Simulation summary

HSE run on O-vacancy defect near the interface of an amorphous La₂O₃ film on amorphous HfO₂, 1.3 Å from interface 1 in a-HfO₂, coordinated by 3 Hf and 1 La (remark: one site in one model; this method missed its lab check) finished: isotropic Hf-177 hyperfine coupling of the atom with the most spin (charge state +1) = 50.4 MHz
HSE run on oxygen vacancy near the HfO₂/GaN(0001) interface, HfO₂/GaN interface #1 (Ga-polar, (0001)), 0.8 Å on the amorphous HfO₂ side, bonded to 1Ga+2Hf (remark: one site in one model; this method missed its lab check) finished: isotropic Hf-177 hyperfine coupling of the atom with the most spin (charge state -1) = 21.6 MHz